{"compound": "monoclinic Ca3Li4Si2N6", "space_group": "C2/m, No. 12", "system": "point defect Li_Ca (q = 0) (8-fold site), supercell size: 30 atoms, reference: pure elements", "method": "DFT (r2SCAN)", "ΔEf [eV]": 2.54}
{"compound": "orthorhombic Ga2CuBa(001) surface", "space_group": "Cmcm, No. 63", "system": "t_film = 7.1 Å", "method": "r2SCAN+D3(BJ)-ATM", "surface energy γ [J m⁻²]": 1.06}